First-principles data

bare RuAl(110) surface, F atom (in CF; bonded to C) of reacted CF2 (split into CF (on Ru) and F (on Al)), adsorbed at an areal density of 1.00/nm²
functional: RPBE ΔSCF on r2SCAN+rVV10 geometries
remark: not checked against measurements; other products may be lower
ΔBE(F 1s) vs. F bonded to C in CF<sub>2</sub>(g) (adsorbate-free surface work function Φ added): -4.87 eV

dried amorphous SiO2, with strained, exposed Si and 1.4 free OH per nm², F atom (bonded to Si of the surface; F-surface Si 1.58 Å) of reacted NF3 (split into FNO (with O from the slab, with no bond to the surface) and 2 × F (on Si)), coverage 0.69 per nm²
functional: r2SCAN ΔSCF on r2SCAN+rVV10 geometries
remark: not checked against measurements; one small patch, and a learned potential made the glass; the surface is metastable, as it has a lower form; other products may be lower
F 1s binding energy shift relative to F bonded to N in gas-phase NF<sub>3</sub>: -2.23 eV
initial-state contribution to the F 1s core-level shift relative to F bonded to N in gas-phase NF<sub>3</sub>: -1.71 eV
F 1s core-level shift minus its initial-state part, relative to F bonded to N in gas-phase NF<sub>3</sub>: -0.52 eV

diamond cubic silicon (space group Fd-3m), F-Sn pair (F<sub>i</sub>–Sn<sub>Si</sub>), charge -1, atom: F with 1 Si at 1.82 Å, part of the defect
functional: HSE06 ΔSCF on r2SCAN geometries
remark: such values missed their lab check, which had only other elements; one k-point can split like atoms by about 0.3 eV
F 1s XPS chemical shift vs. interstitial F (q = +1): -4.38 eV

HfO<sub>2</sub> (amorphous, 6.7 surface OH per nm²), F atom (bonded to Hf; accepting an H bond from O) of intact adsorbed HfF4, adsorbed at an areal density of 0.84/nm²
functional: HSE06 ΔSCF on r2SCAN+rVV10 geometries
remark: not checked against measurements; one small patch, and a learned potential made the glass
F 1s binding energy shift relative to F bonded to Hf in gas-phase HfF<sub>4</sub>: -3.35 eV

amorphous Si3N4 with 4.3 NH2 and 4.3 NH per nm², F atom (bonded to Si; F-Si 1.62 Å) of intact adsorbed SiF4, coverage 0.86 per nm²
functional: r2SCAN ΔSCF on r2SCAN+rVV10 geometries
remark: not checked against measurements; one small patch, and a learned potential made the glass; the surface is metastable, as it has a lower form; at best metastable, as a reacted form is lower
F 1s binding energy shift relative to F bonded to Si in gas-phase SiF<sub>4</sub>: -4.44 eV
initial-state contribution to the F 1s core-level shift relative to F bonded to Si in gas-phase SiF<sub>4</sub>: -3.19 eV
F 1s core-level shift minus its initial-state part, relative to F bonded to Si in gas-phase SiF<sub>4</sub>: -1.25 eV

wurtzite gallium nitride, F-F pair (F<sub>i</sub>–F<sub>N</sub>), charge +1, atom: F with 2 Ga at 1.85 to 1.91 Å and 1 F at 2.13 Å, part of the defect
functional: HSE06 ΔSCF on r2SCAN geometries
remark: such values missed their lab check, which had only other elements
F 1s XPS chemical shift vs. F on the N site (q = +2): -1.52 eV

Al<sub>2</sub>O<sub>3</sub> (amorphous, 7.2 surface OH per nm²), F atom (bonded to B; accepting an H bond from O; one of 3 alike) of intact adsorbed BF3, adsorbed at an areal density of 0.90/nm²
functional: HSE06 ΔSCF on r2SCAN+rVV10 geometries
remark: not checked against measurements; one small patch, and a learned potential made the glass; the surface is metastable, as it has a lower form; a bond of the surface opens
F 1s binding energy shift relative to F bonded to B in gas-phase BF<sub>3</sub>: -3.52 eV

1 ML H(fcc)/Ru(0001), F atom (in HF, which has no bond to the surface; bonded to H) of reacted atomic F (turned into HF (with H from the slab, with no bond to the surface)), adsorbed at an areal density of 0.99/nm²
functional: PBEsol ΔSCF on r2SCAN+rVV10 geometries
remark: not checked against measurements; other products may be lower; a charge-transfer final state, so the main line may lie higher
ΔBE(F 1s) vs. F bonded to H in HF(g) (adsorbate-free surface work function Φ added): -4.48 eV

InGaZnO<sub>4</sub> (amorphous, bare surface), F atom (bonded to W, and to Ga of the surface) of intact adsorbed WF6, adsorbed at an areal density of 0.86/nm²
functional: r2SCAN ΔSCF on r2SCAN+rVV10 geometries
remark: not checked against measurements; one small patch, and a learned potential made the glass; partly dissociated, with a bond stretched by over 18%; a bond of the surface opens
F 1s binding energy shift relative to F bonded to W in gas-phase WF<sub>6</sub>: -1.81 eV
initial-state contribution to the F 1s core-level shift relative to F bonded to W in gas-phase WF<sub>6</sub>: -0.80 eV
F 1s core-level shift minus its initial-state part, relative to F bonded to W in gas-phase WF<sub>6</sub>: -1.01 eV

clean NiSi(010) surface (indexed in Pnma with b as the shortest axis), F atom (bonded to Si of the surface; one of 3 alike) of reacted SF6 (split into F3S (on Ni) and 3 × F (on Si)), adsorbed at an areal density of 0.89/nm²
functional: r2SCAN ΔSCF on r2SCAN+rVV10 geometries
remark: not checked against measurements; the thin slab distorts; the surface is metastable, as it has a lower form; other products may be lower
ΔBE(F 1s) vs. F bonded to S in SF<sub>6</sub>(g) (adsorbate-free surface work function Φ added): -5.12 eV
initial-state contribution to the F 1s core-level shift relative to F bonded to S in gas-phase SF<sub>6</sub>, with the work function of the adsorbate-free surface added: -2.01 eV
final-state relaxation contribution to the F 1s chemical shift from fluorine bonded to sulfur in the free SF<sub>6</sub> molecule, vacuum-referenced by adding the adsorbate-free surface's work function: -3.11 eV

4H-silicon carbide, F-P pair (F<sub>i</sub>–P<sub>Si</sub>), 4H polytype, charge 0, on the Si site with 4 C at 1.88 to 1.89 Å, atom: F with 3 Si at 1.86 to 1.88 Å and 6 C at 2.24 to 2.29 Å, part of the defect
functional: r2SCAN ΔSCF
remark: such values missed their lab check, which had only other elements
F 1s XPS chemical shift vs. F on the C site (q = +1): -2.34 eV
F 1s BE shift due to initial-state effects, relative to the F-on-C defect at q = +1: -2.44 eV
F 1s XPS shift due to final-state effects (referenced to fluorine substituting for carbon in the +1 charge state): 0.10 eV

OH-terminated m-ZrO<sub>2</sub>(-111) (4.5 bridging OH nm⁻²), F atom (in C5HF6O2; bonded to C; one of 6 alike) of reacted hexafluoroacetylacetone (enol) (split into C5HF6O2 (on Zr) and H (on O)), adsorbed at an areal density of 0.75/nm²
functional: PBEsol ΔSCF on r2SCAN+rVV10 geometries
remark: not checked against measurements; other products may be lower
F 1s core-level shift vs. C-bonded F lying 1.34 Å from its non-hydrogen neighbour in gaseous Hhfac: -1.19 eV

TiN(111) with a mixed O/OH termination (O:OH = 2:1) filling all sites of the next N layer, F atom (bonded to Mo; F-Mo 1.85 Å; one of 2 alike) of intact adsorbed MoF6, adsorbed at an areal density of 1.08/nm²
functional: PBEsol ΔSCF on r2SCAN+rVV10 geometries
remark: not checked against measurements; an idealized termination; may be in another magnetic state; a bond of the surface opens; a charge-transfer final state, so the main line may lie higher
ΔBE(F 1s) vs. F bonded to Mo in MoF<sub>6</sub>(g) (adsorbate-free surface work function Φ added): -5.83 eV